DFT results

HSE06 run on α-alumina in #167, Nb_Al, charge -1, spin 3/2, about C3 symmetry, nucleus: O with 3 Al at 1.81 to 1.98 Å and 1 Nb at 2.16 Å, 2.16 Å from the atom with the most spin, mean of 3 alike finished: smallest-magnitude principal value of the ¹⁷O hyperfine tensor = 1.59 MHz, ¹⁷O principal hyperfine coupling constant (middle by magnitude) = -1.80 MHz, oxygen-17 hyperfine interaction tensor eigenvalue farthest from zero = -3.00 MHz, core contribution to the ¹⁷O Fermi contact term = 1.07 MHz
HSE06 run on rock salt magnesium oxide, Sc_Mg-Ti_Mg associate, charge 0, spin 3/2, about C2v symmetry, nucleus: O with 4 Mg at 2.01 to 2.14 Å, 1 Sc at 2.12 Å and 1 Ti at 2.17 Å, 2.17 Å from the atom with the most spin, mean of 2 alike finished: smallest-magnitude principal value of the ¹⁷O hyperfine tensor = -1.29 MHz, ¹⁷O principal hyperfine coupling constant (middle by magnitude) = 1.56 MHz, oxygen-17 hyperfine interaction tensor eigenvalue farthest from zero = 5.32 MHz, core contribution to the ¹⁷O Fermi contact term = 0.88 MHz
HSE06 run on hexagonal La2O3 in P-3m1, Cr on La's site, charge 0, spin 3/2, about Cs symmetry, nucleus: O with 1 Cr at 1.94 Å and 3 La at 2.47 to 2.54 Å, 1.94 Å from the atom with the most spin finished: smallest-magnitude principal value of the ¹⁷O hyperfine tensor = -1.97 MHz, ¹⁷O principal hyperfine coupling constant (middle by magnitude) = -8.23 MHz, oxygen-17 hyperfine interaction tensor eigenvalue farthest from zero = -10.2 MHz, core contribution to the ¹⁷O Fermi contact term = 0.56 MHz
HSE06 run on monoclinic hafnium oxide in #14, Sc_Hf-Si_Hf associate, charge 0, spin 1/2, about C1 symmetry, nucleus: O with 1 Si at 1.83 Å and 2 Hf at 2.11 Å, 2.48 Å from the atom with the most spin (remark: a lower, rearranged state exists) finished: smallest-magnitude principal value of the ¹⁷O hyperfine tensor = 0.28 MHz, ¹⁷O principal hyperfine coupling constant (middle by magnitude) = 0.34 MHz, oxygen-17 hyperfine interaction tensor eigenvalue farthest from zero = -9.35 MHz, core contribution to the ¹⁷O Fermi contact term = 2.42 MHz
HSE06 run on 4H-silicon carbide in #186, Ti_Si-O_i associate, 4H polytype, charge -1, spin 1/2, on the quasi-cubic site of Si, about Cs symmetry, nucleus: O with 1 C at 1.40 Å, 1 Si at 1.62 Å and 1 Ti at 1.95 Å, part of the defect, 1.95 Å from the atom with the most spin (remark: this charge is never the stable one; sensitive to the k-mesh) finished: smallest-magnitude principal value of the ¹⁷O hyperfine tensor = -20.0 MHz, ¹⁷O principal hyperfine coupling constant (middle by magnitude) = -20.2 MHz, oxygen-17 hyperfine interaction tensor eigenvalue farthest from zero = -22.7 MHz, core contribution to the ¹⁷O Fermi contact term = -0.40 MHz
HSE06 run on rutile TiO2 in P42/mnm, Ga on Ti's site next to a vacancy of O, charge 0, spin 1/2, about C1 symmetry, nucleus: O with 3 Ti at 1.86 to 2.02 Å, 2.02 Å from the atom with the most spin (remark: the defect's images may have set the spin's place) finished: smallest-magnitude principal value of the ¹⁷O hyperfine tensor = 0.55 MHz, ¹⁷O principal hyperfine coupling constant (middle by magnitude) = 8.12 MHz, oxygen-17 hyperfine interaction tensor eigenvalue farthest from zero = 10.4 MHz, core contribution to the ¹⁷O Fermi contact term = -1.34 MHz
HSE06 run on monoclinic zirconia, F_O-N_O associate, charge +1, spin 1/2, on the O site with 3 Zr at a mean 2.09 Å and the O site with 3 Zr at a mean 2.09 Å, about C1 symmetry, nucleus: O with 3 Zr at 2.04 to 2.18 Å, 2.73 Å from the atom with the most spin (remark: this charge is never the stable one) finished: smallest-magnitude principal value of the ¹⁷O hyperfine tensor = -7.89 MHz, ¹⁷O principal hyperfine coupling constant (middle by magnitude) = -8.19 MHz, oxygen-17 hyperfine interaction tensor eigenvalue farthest from zero = -27.0 MHz, core contribution to the ¹⁷O Fermi contact term = 5.10 MHz
HSE06 run on tetragonal strontium titanate in #140, Ag_Ti, charge -2, spin 1/2, about Ci symmetry, nucleus: O with 1 Ti at 1.80 Å, 1 Ag at 2.15 Å and 3 Sr at 2.53 to 2.98 Å, 2.15 Å from the atom with the most spin, mean of 2 alike (remark: some of the distortion may be the host's own) finished: smallest-magnitude principal value of the ¹⁷O hyperfine tensor = -33.7 MHz, ¹⁷O principal hyperfine coupling constant (middle by magnitude) = -33.8 MHz, oxygen-17 hyperfine interaction tensor eigenvalue farthest from zero = -66.6 MHz, core contribution to the ¹⁷O Fermi contact term = 8.92 MHz